Computed values

Crystal & Symmetry & Case & Theory & Mean atomic volume [Å3/atom] \\
\hline
NbTaSe$_{5}$ & I4mm, No. 107 & under an applied pressure of 2 GPa & PBEsol & 37 \\